| Formula | Space group | Method | Result |
|---|---|---|---|
| RhNbSi | Pnma | PBE | magnetic moment 0.00 μB per atom |
| B₂C | P4/mmm | r2SCAN | density 1.83 g/cm³; energy above competing phases 259 meV/atom; cohesive energy 6.51 eV/atom |
| MgNaN | P4/nmm | r²SCANh | calculated least direct gap 2.08 eV; density 2.53 g/cm³; energy above competing phases 91 meV/atom |
| Th₂TeSe₅ | Pm | r²SCAN+rVV10 | formation energy -1.52 eV per atom |
| Li2CuAlP2 | P-4m2 | r2SCAN | volume 14.8 Å³ per atom |
| RhNaK₂H₆ | Fm-3m | r2SCAN | formation energy -0.42 eV per atom |
| MoTl₂Br₆ | C2/m | r²SCAN+U | volume 31.9 Å³ per atom |
| VLi₂Br₄ | Cmmm | r²SCAN+U+rVV10 | calculated least direct gap 3.17 eV |